DFT results

Q: What does HISS give for a neutral Te-on-Hg antisite (site 2 of 2) in ordered Mg0.25Hg0.75Te (space group Pmn2_1, no. 31) (32-atom cell)?
A: The theoretical widest gap near the Fermi level is 1.164 eV and the theoretical gap between filled and empty levels is 1.164 eV.